r2SCAN+rVV10 predicts that Cu(001) deposited on ZnF2(110) (remark: this method failed a lab check: a work of adhesion's change between two substrates) has a work of separation W_sep of 0.78 J/m^2, an interfacial work of adhesion (bounded above by 2γ of the metal) of 0.78 J/m^2 and a wetting angle of 128 degrees.